First-principles data

Task: estimate the r2SCAN+rVV10 result for Ag3NbTe2S2 (Cmm2).
Answer: hydrostatic pressure coefficient of the energy gap -30.3 meV/GPa, calculated band gap volume deformation potential 0.80 eV, calculated change in the smallest direct energy gap per unit volumetric strain 0.95 eV and K 26.3 GPa

Task: estimate the r2SCAN meta-GGA result for RbSbBrF3 (P-1, no. 2).
Answer: hydrostatic pressure coefficient of the energy gap -5.3 meV/GPa, calculated band gap volume deformation potential 0.09 eV, calculated change in the smallest direct energy gap per unit volumetric strain 0.08 eV and K 17.0 GPa

Q: What does r2SCAN+rVV10 give for SnGe2F6 (C2/c)?
A: The hydrostatic pressure coefficient of the energy gap is -250 meV/GPa, the calculated band gap volume deformation potential is 3.05 eV, the calculated change in the smallest direct energy gap per unit volumetric strain is 2.77 eV and the K is 12.2 GPa.

Q: What does r2SCAN+rVV10 give for rhodium pentafluoride (RhF5) (C2/c, no. 15)?
A: The hydrostatic pressure coefficient of the energy gap is -12.7 meV/GPa, the calculated band gap volume deformation potential is 0.29 eV, the calculated change in the smallest direct energy gap per unit volumetric strain is 0.18 eV, the logarithmic derivative of the magnetic moment with respect to volume is 0.11 and the K is 22.4 GPa.